First-principles data

Cu5Zn2Si [I4/mmm, tetragonal] by r2SCAN → EFG tensor eigenvalue V_zz for Zn -0.08 ×10²¹ V/m², asymmetry parameter of the electric field gradient at Zn 0.00, magnitude of e²qQ/h at the Zn site 0.247 MHz, highest Zn NQR frequency 0.074 MHz, EFG tensor eigenvalue V_zz for Si 0.55 ×10²¹ V/m², asymmetry parameter of the electric field gradient at Si 0.00
LaRu2As2 [P4/nmm, tetragonal] by r2SCAN → EFG tensor eigenvalue V_zz for La -0.48 ×10²¹ V/m², asymmetry parameter of the electric field gradient at La 0.00, magnitude of e²qQ/h at the La site 2.37 MHz, highest La NQR frequency 0.508 MHz
BaMg2In2 [P4/mmm, tetragonal] by r2SCAN → EFG tensor eigenvalue V_zz for Ba 1.68 ×10²¹ V/m², asymmetry parameter of the electric field gradient at Ba 0.00, magnitude of e²qQ/h at the Ba site 9.57 MHz, highest Ba NQR frequency 4.79 MHz, EFG tensor eigenvalue V_zz for Mg 1.66 ×10²¹ V/m², asymmetry parameter of the electric field gradient at Mg 0.30
Sc3Zr2Cu3 [Immm, orthorhombic] by r2SCAN → EFG tensor eigenvalue V_zz for Zr 10.6 ×10²¹ V/m², asymmetry parameter of the electric field gradient at Zr 0.03, magnitude of e²qQ/h at the Zr site 45.1 MHz, highest Zr NQR frequency 13.5 MHz
Ti4Al2ON [P-3m1, trigonal] by r2SCAN → EFG tensor eigenvalue V_zz for Al -3.85 ×10²¹ V/m², asymmetry parameter of the electric field gradient at Al 0.00, magnitude of e²qQ/h at the Al site 13.7 MHz, highest Al NQR frequency 4.10 MHz, EFG tensor eigenvalue V_zz for O -0.71 ×10²¹ V/m², asymmetry parameter of the electric field gradient at O 0.00
C4H4O4N2 [P2_1/c, monoclinic] by r²SCAN+rVV10 → EFG tensor eigenvalue V_zz for N -2.50 ×10²¹ V/m², asymmetry parameter of the electric field gradient at N 0.10, magnitude of e²qQ/h at the N site 1.24 MHz, highest N NQR frequency 0.959 MHz
Hf2FeCo3 [R-3m] by r2SCAN → EFG tensor eigenvalue V_zz for Co -3.74 ×10²¹ V/m², asymmetry parameter of the electric field gradient at Co 0.28, magnitude of e²qQ/h at the Co site 37.9 MHz, highest Co NQR frequency 8.07 MHz
KFeF3 [Cmmm, orthorhombic] by r²SCAN+U → EFG tensor eigenvalue V_zz for K -0.52 ×10²¹ V/m², asymmetry parameter of the electric field gradient at K 0.05, magnitude of e²qQ/h at the K site 0.763 MHz, highest K NQR frequency 0.382 MHz, EFG tensor eigenvalue V_zz for Fe 20.7 ×10²¹ V/m², asymmetry parameter of the electric field gradient at Fe 0.04
Na4Cd3MoO8 [R-3m, rhombohedral] by r2SCAN → EFG tensor eigenvalue V_zz for Cd -13.4 ×10²¹ V/m², asymmetry parameter of the electric field gradient at Cd 0.95, EFG tensor eigenvalue V_zz for Mo -0.35 ×10²¹ V/m², asymmetry parameter of the electric field gradient at Mo 0.00, magnitude of e²qQ/h at the Mo site 0.188 MHz, highest Mo NQR frequency 0.056 MHz
La6Mg23Ir [Fm-3m, cubic] by r2SCAN → EFG tensor eigenvalue V_zz for La 4.11 ×10²¹ V/m², asymmetry parameter of the electric field gradient at La 0.00, magnitude of e²qQ/h at the La site 20.5 MHz, highest La NQR frequency 4.38 MHz, EFG tensor eigenvalue V_zz for Ir 0.00 ×10²¹ V/m²
FeCo3Ga2 [P4/mmm, tetragonal] by r2SCAN → EFG tensor eigenvalue V_zz for Fe 1.61 ×10²¹ V/m², asymmetry parameter of the electric field gradient at Fe 0.00, EFG tensor eigenvalue V_zz for Ga -0.64 ×10²¹ V/m², asymmetry parameter of the electric field gradient at Ga 0.00, magnitude of e²qQ/h at the Ga site 2.66 MHz, highest Ga NQR frequency 1.33 MHz
Tl3VSe2S2 [Fmm2, orthorhombic] by r²SCAN+rVV10 → EFG tensor eigenvalue V_zz for V -0.80 ×10²¹ V/m², asymmetry parameter of the electric field gradient at V 0.74, magnitude of e²qQ/h at the V site 1.01 MHz, highest V NQR frequency 0.204 MHz, EFG tensor eigenvalue V_zz for Se -3.41 ×10²¹ V/m², asymmetry parameter of the electric field gradient at Se 0.44